Computed values

According to r²SCAN, CrIr₃ in P6₃/mmc, hexagonal has a net magnetization of 0.25 μ_B/atom.

At the r²SCAN level, the (001) surface of Ba5Bi5O13 in C2 (remark: perhaps lowered by a distortion) shows a surface formation energy of 0.50 J m⁻².

At the PBE0 level, CuO₁₆Zr₇ in P1, triclinic shows a mean atomic volume of 11.3 Å³/atom.

According to r²SCAN, the (20-1) surface of NbW4 in C2/m has a surface formation energy of 3.58 J m⁻².

At the r2SCAN+rVV10 level, As₇Bi₂₄PdS₄₈ in P1, triclinic (remark: the magnetic order is undecided) shows a maximum on-site magnetic moment of 0.35 μ_B, a volume magnetization μ0M of 0.01 T and an energy of the lowest non-ferromagnetic order relative to the ferromagnetic state of -1 meV per magnetic atom.

According to r²SCAN, sulfur in an interstitial position in HfN₄Sc₄ in R3̄m, rhombohedral has a binding energy (BE) of one additional S atom of 3.97 eV, a change in cell volume induced by one extra sulfur atom of 12.2 Å³ and a difference in total cell magnetic moment (with minus without one interstitial S atom) of 0.00 μ_B.

According to r2SCAN+rVV10, CuSb₃Ti₅ in P6₃/mcm, hexagonal has a net magnetization of 0.00 μ_B/atom.

At the r²SCAN level, Hf₃ScZr₂ in P6̄2m, hexagonal shows a mass density of 9.21 g/cc, an energy relative to competing phases of 13 meV per atom, a cohesive energy of the solid of 5.75 eV atom⁻¹ and a N(EF) of 0.61 per eV per atom.

According to r²SCAN, CGeTaV in P6₃mc, hexagonal has a compression modulus of 206 GPa.

At the r²SCAN level, Mo₃NaTe₃ in P6₃/m, hexagonal shows a compression modulus of 35 GPa.

At the r2SCAN+rVV10 level, the (102) surface of ClSeTi in P2₁/m, monoclinic shows a surface formation energy of 0.30 J m⁻².

According to r²SCAN, InSe₃ in P1, triclinic has a mass density of 4.78 g/cc, an energy relative to competing phases of 56 meV per atom and a cohesive energy of the solid of 2.87 eV atom⁻¹.

At the HSE level, scheelite-type AsO₄Sm (remark: 4f levels left out) shows a computed direct band gap of 6.17 eV.

According to r2SCAN+rVV10, Pt2InSe3 in P-3m1 has a ΔEf of -0.51 eV atom⁻¹.

At the r2SCAN+U level, O₄Ti₂V in P1̄, triclinic shows a mass density of 4.32 g/cc, an energy relative to competing phases of 153 meV per atom and a N(EF) of 0.03 per eV per atom.

According to r²SCAN, the (102) surface of famatinite As₄Ga₃In has a surface formation energy of 0.66 J m⁻².

At the r2SCAN+rVV10 level, RbS₂Y in R3̄m, rhombohedral shows a mass density of 3.67 g/cc, an energy relative to competing phases of -205 meV per atom and a cohesive energy of the solid of 5.01 eV atom⁻¹.

At the r²SCAN level, C₂GaGeNb₄ in P6̄m2, hexagonal shows a mass density of 7.75 g/cc, an energy relative to competing phases of 16 meV per atom, a cohesive energy of the solid of 6.55 eV atom⁻¹ and a N(EF) of 0.34 per eV per atom.

At the r²SCAN level, the (110) surface of Co₂N in P4/mmm, tetragonal shows an E_vac − EF of 4.97 eV.

At the GGA-PBEsol level, Cr3Si-type Nb₃Si shows a compression modulus of 193 GPa.

According to r²SCAN, chalcopyrite CdP₂Sn has an elongation of the equilibrium morphology of 1.02, a flatness of the equilibrium crystal habit of 1, a dominant facet family's share of the equilibrium crystal shape (ECS) area of 28 %, an area-averaged γ of the equilibrium crystal shape (ECS) of 0.72 J m⁻², an E_f of a 5 nm nanoparticle of -0.036 eV atom⁻¹ and a degree of sphericity of the equilibrium crystal habit of 0.97.

According to r²SCAN, the (110) surface of Co2VAl in Fm-3m has a *H₂O adsorption energy ΔE from r2SCAN of -0.82 eV, a *NH₃ adsorption energy ΔE from r2SCAN of -1.17 eV and a H₂O adsorption energy minus NH₃ adsorption energy with the r2SCAN meta-GGA functional of 0.354 eV.

According to a fit to the RPA's screening (on r2SCAN's bands), Ag₂CdSeSiTe₃ in Cm, monoclinic has a screening parameter of 1.17 Å⁻¹.

At the HSE level, AsO₃Sc in R3c, rhombohedral shows a computed band gap of 2.20 eV.

At the HSE06 (on a learned potential's structures, which DFT didn't relax again where its forces were small, with any size correction from that potential's own relaxations, and in HSE06's lattice) level, wolframite-type MgMoO₄ (remark: here with no correction for the supercell's size) shows an Em(V_O) for 3D percolation (HSE06) of 2.44 eV.

At the r2SCAN+rVV10 level, K2Cu2GeSe4 in Ibam shows a compression modulus of 34 GPa.

At the r²SCAN level, the neutral oxygen vacancy in kotoite-type B₂Mg₃O₆ (O-rich) shows an E_form of 6.95 eV.

According to r²SCAN, the neutral calcium vacancy in CaCu₄Pt in P6̄m2, hexagonal has a change in net magnetic moment per vacancy of 0.00 μ_B.

At the r²SCAN level, Ca₂FeNi₁₆ in R3m, rhombohedral shows a computed band gap of 0.00 eV.

At the r²SCAN level, Ca₇GaO₄₈Ru₁₆ in P3̄1m, trigonal shows a mean atomic volume of 12.3 Å³/atom.

According to HSE, CsSmTe₃Zn in Cmcm, orthorhombic (remark: 4f levels left out) has a computed direct band gap of 2.13 eV and a computed Eg (with SOC) of 1.89 eV.

At the r²SCAN level, the (112) surface of Ca₄In₂N in I4₁/amd, tetragonal shows a surface formation energy of 0.86 J m⁻².